Calculated properties

| Formula | Space group | Theory | Incompressibility [GPa] |
|---|---|---|---|
| Zr6P2O | C2/m | r2SCAN meta-GGA | 147 |
| intermetallic PdCu7 | Fm-3m | r2SCAN meta-GGA | 166 |
| Y4ZrN5 | I4/mmm | r2SCAN meta-GGA | 183 |
| intermetallic In2GaSn | P4/mmm | r2SCAN+rVV10 | 50 |
| titanium gallium boride (Ti5Ga3B) | P6_3/mcm | r2SCAN meta-GGA | 131 |
| CsCr2Te4 | P2/m | r2SCAN meta-GGA | 25 |
| Cu2CdSiSe4 | P-42m | r2SCAN meta-GGA | 66 |
| dithulium trisulfide | Pnma | r2SCAN+rVV10 | 93 |
| Sc5O2 | C2/c | r2SCAN meta-GGA | 102 |
| potassium copper arsenide (KCu3As2) | C2/m | r2SCAN+rVV10 | 53 |
| NaGeN | P6_3mc | r2SCAN+rVV10 | 83 |
| yttrium indium nitride (YInN2) | Pmma | r2SCAN meta-GGA | 138 |
| Cu2CdSiTeS3 | Pmn2_1 | r2SCAN meta-GGA | 71 |
| intermetallic Ni8Ir3 | C2/m | r2SCAN meta-GGA | 228 |
| scandium copper selenide (Sc2CuSe) | Cmcm | r2SCAN meta-GGA | 90 |
| intermetallic CrNi6Sn | P4/mmm | r2SCAN meta-GGA | 191 |
| magnesium scandium chromium sulfide (Mg2ScCr3S8) | R-3m | r2SCAN+rVV10 | 86 |
| Bi3SbTe6 | P2_1/m | r2SCAN meta-GGA | 20 |
| Mg4CdSe5 | R3m | r2SCAN meta-GGA | 50 |
| Zr4Zn2O | C2/m | r2SCAN meta-GGA | 131 |
| barium metaantimonate | P-31m | r2SCAN meta-GGA | 96 |
| Ti5ON4 | Immm | r2SCAN meta-GGA | 280 |
| lanthanum gold antimonide (La3Au3Sb4) | I-43d | r2SCAN+rVV10 | 82 |
| DySCl | P2_1/c | r2SCAN+rVV10 | 59 |